Compound & Case & Method & Remark & Result \\
\hline
amorphous In-Ga oxide (In:Ga = 2:1) & In atom (bonded to 5 O at 2.05 to 2.27 Å), defect-free, quenched sample 8 & HSE06 on r2SCAN geometries & such values missed their lab check, which had only other elements; a learned potential made the glass & indium-115 quadrupolar coupling C_Q -196 MHz \\
amorphous In-Zn oxide (In:Zn = 2:1) & In atom (bonded to 5 O; 3.74 Å from the defect) at an O vacancy holding two H (charge 0; as two H on metals; the missing O was bonded to 1 In and 2 Zn; nearest metals Zn at 2.0 Å, In at 2.1 Å, Zn at 2.3 Å, In at 3.4 Å and In at 3.4 Å) & DFT-r2SCAN & such values missed their lab check, which had only other elements; a learned potential made the glass & indium-115 quadrupolar coupling C_Q -253 MHz; electric field gradient asymmetry parameter 0.18 \\